Calculated properties

Sr2PtPd3 in R-3m by PBEsol -> electronic density of states near the Fermi level (within about 0.2 eV) 0.557 states/eV per atom
Sr2Se3 in I41md by PET-OMat-S (machine-learned potential) -> bulk modulus B0 34 GPa
ScCo3B in Pm-3m by PBEsol -> E_form -0.42 eV per atom
CsAuCdTe2 in Cmme by HSE06 -> E_form -0.72 eV per atom
RuCuAl6 in Fm-3m by LDA -> average volume per atom 13.9 A^3/atom
ScNi4Au in F-43m, +1.2% uniaxial deformation along [111] by r²SCAN -> average volume per atom 12.9 A^3/atom
B4PAsSb2 in R3m, +1% uniaxial strain along [11-20], other dimensions held by PET-OMAD-S+D3(BJ) (machine-learned potential) (remark: without LO-TO splitting) -> highest-frequency Γ mode without LO–TO splitting 769 cm-1
GeGaSbSe in P3m1 by r2SCAN+D3(BJ) -> E_form -0.27 eV per atom
Hg3Ga3TeSe2I3 in P31m by PBEsol+D4 -> Hill-averaged shear modulus GH 14.51 GPa, modulus of elasticity (Hill average) 36.97 GPa, highest Γ-point phonon frequency of the simulation cell 261.1 cm-1, energy of mixing ΔE_mix (reference states: HgGaTeI and HgGaSeI, both in space group P3m1) -0.209 meV per atom, Poisson's ratio (Voigt–Reuss–Hill average) 0.274
TaWCr2 in Fm-3m by SOGGA -> electronic density of states near the Fermi level (within about 0.2 eV) 0.575 states/eV per atom, average vF 5.260 10⁵ m/s
TaVPt6 in Cmmm by HSE06 -> calculated band gap 0.00 eV
Cu2Al in P21/m by PBEsol -> crystallographic density Dx 6.886 g/cm3, mean distance to the closest neighbouring atom 2.488 Å, length of lattice vector a 4.055 Å, unit-cell edge length b 2.992 Å, c-axis lattice parameter 6.361 Å, conventional unit-cell parameter β 105.7 deg